First-principles data

Formula; Theory; Density of electronic states g(E) within roughly 0.2 eV on either side of the Fermi level [states/eV per atom]; Spin polarization near E_F [%]; Largest atomic spin magnetic moment [Bohr magnetons]; experimental value
A15 iron; BEEF-vdW; 1.048; -30.36; 2.474; Fe (γ (fcc), Fm-3m): ordered moment = 0.7 μB (for Fe, approximate, metastable γ-Fe at low temperature)